At the rev-vdW-DF2 level, NF3 on clean CoSi2(111) with a Si-Co-Si trilayer termination (coverage 0.91 per nm², reacted: split into N (on Co and Si) and 3 × F (on Si), 3 F-N bonds opened) (remark: not checked against measurements; other products may be lower) shows a reactive adsorption energy from the gas (negative if exothermic) of -10.27 eV.